Calculated properties

Compound & Space group & Theory & Hole mass (harmonic mean over directions) [m_e] \\
\hline
rhombohedral SrLaNO & R3m, no. 160 & DFT-PBEsol & 1.530 \\